Simulation summary

r²SCAN+rVV10//rev-vdW-DF2 predicts that Ru(C2H5)Cl(CO)3* → Ru(C2H4)Cl(CO)3* + H* on Ru(0001) (remark: this method puts whole depositions too far uphill; a ligand is bound by another atom than usual) has a reaction energy with each species adsorbed separately of -0.78 eV.
optB88-vdW//rev-vdW-DF2 gives the reaction Mo(C6H6)* + O* → Mo(cyclo[CCHCHCHCHCH])* + OH* on Mo(111) (remark: this method puts whole depositions too far uphill) a reaction energy with each species adsorbed separately of 0.55 eV.